* hexagonal WC (P6̄m2, no. 187), WC-type structure, in tension along [2-1-13], other stresses relaxed: r2SCAN d(W–C) of the most stretched bond at tensile strain ε = 12.5% 2.433 Å